First-principles data

According to rVV10, Hf2S3Se (Pm) (biaxial ε∥ = -2.25%, (100) plane) has a total energy per atom referenced to zero strain of 11.85 meV/atom and a mean biaxial stress (tension positive) of -3.714 GPa. According to SevenNet-l3i5+D3(BJ) (machine-learned potential), K2FeGeTe4 (I-42m) (+0.5% uniaxial strain parallel to [001]) has a total energy per atom referenced to zero strain of 0.082 meV/atom and a uniaxial tensile stress (negative in compression) of 0.174 GPa. At the GGA-PBEsol level, MgAl2GeN4 (I-42m) (under biaxial strain of +3% in the (100) plane, other dimensions fixed) shows a total energy per atom referenced to zero strain of 23.17 meV/atom and a mean biaxial stress (tension positive) of 10.58 GPa. According to optB86b-vdW, beryllium hydride (BeH2) (I-42d) (-1.2% uniaxial strain parallel to [100]) has a total energy per atom referenced to zero strain of 0.304 meV/atom and a uniaxial tensile stress (negative in compression) of -0.689 GPa. At the MEAM (force field) level, CoPt8 (I4/mmm) (biaxial ε∥ = -0.75%, (001) plane) shows a total energy per atom referenced to zero strain of 1.293 meV/atom and a mean biaxial stress (tension positive) of -1.913 GPa. According to r²SCAN, hexagonal zinc sulphide (+1.2% uniaxial strain parallel to [11-20]) has a total energy per atom referenced to zero strain of 0.743 meV/atom and a uniaxial tensile stress (negative in compression) of 1.110 GPa. According to PBEsol+D3, CdMg4S4Se (I-4m2) (biaxial ε∥ = -3%, (110) plane) has a total energy per atom referenced to zero strain of 6.731 meV/atom and a mean biaxial stress (tension positive) of -1.605 GPa. According to r²SCAN, full-Heusler NbFe2Al (Fm-3m) (+2% biaxial strain in the (110) plane) has a total energy per atom referenced to zero strain of 13.74 meV/atom and a mean biaxial stress (tension positive) of 8.611 GPa. According to r²SCAN, LaHfNbO6 (P-31c) (+1% biaxial strain in the (0001) plane, other dimensions held) has a total energy per atom referenced to zero strain of 3.673 meV/atom and a mean biaxial stress (tension positive) of 4.022 GPa. According to r2SCAN+SOC, Hf2SiO (P63/mmc) (biaxial ε∥ = +1.5%, (0001) plane) has a total energy per atom referenced to zero strain of 4.788 meV/atom and a mean biaxial stress (tension positive) of 3.284 GPa. According to GGA-PBEsol, AuInTe2 (P1) (biaxial ε∥ = -0.8%, (001) plane) has a total energy per atom referenced to zero strain of 0.776 meV/atom and a mean biaxial stress (tension positive) of -0.514 GPa. According to mBEEF, CsInBr2 (R-3m) (+2.25% biaxial strain in the (0001) plane) has a total energy per atom referenced to zero strain of 2.157 meV/atom and a mean biaxial stress (tension positive) of 0.375 GPa.